Computed values

crystal & system & functional & remark & result \\
\hline
V_O–S complex near the a-SiO2/a-InGaZnO4 interface & distance from interface 1 into the amorphous InGaZnO4: 1.3 Å & HISS & one site in one model; a metastable level in HSE06; includes a wider rearrangement of the stack; the same calculation in HSE06 missed its lab check & thermodynamic transition level ε(+3/+2) relative to the valence band maximum of amorphous InGaZnO4 1.59 eV; thermodynamic transition level ε(+1/0) relative to the valence band maximum of amorphous InGaZnO4 1.43 eV \\
an O vacancy with added N near the interface of amorphous Al2O3 on amorphous InGaZnO4 & 1.2 Å into the amorphous Al2O3 from interface 1 & TASK & one site in one model; one charge is only metastable; the glass itself may hold the carrier; includes a wider rearrangement of the stack; the same calculation in HSE06 missed its lab check & thermodynamic transition level ε(+1/0) relative to the valence band maximum of amorphous InGaZnO4 -0.33 eV \\